1. SiC (No. 216), (111) extrinsic stacking fault, repeated every 48 Å: TASK on r2SCAN geometries (remark: not checked against measurements; a shift away from the gap comes only from the repetition; not converged with the faults' spacing) theoretical band gap narrowing 0.021 eV, valence band edge relative to the perfect crystal's 0.061 eV, conduction band edge relative to the perfect crystal's 0.040 eV
2. InP (No. 216), intrinsic-type stacking fault on the (111) plane, under 2% compressive biaxial strain in the plane, repeated every 48 Å: HSE06 on r2SCAN geometries (remark: not checked against measurements; a shift away from the gap comes only from the repetition) theoretical band gap narrowing -0.002 eV, valence band edge relative to the perfect crystal's 0.009 eV, conduction band edge relative to the perfect crystal's 0.010 eV